We ran r2SCAN+rVV10 on a-Nb14.5Ti14.5Si1.9O69.1 (remark: a learned potential made the glass; this method failed its lab check; its conductivities tend to be low) and found that its diffuson thermal conductivity (Allen-Feldman) at 300 K is 0.926 W/m·K and its thermal diffusivity (300 K) is 0.400 mm²/s. We ran DFT-r2SCAN on amorphous In55Ga37W8 oxide (remark: a learned potential made the glass) and found that its zero-frequency dielectric constant is 14.631.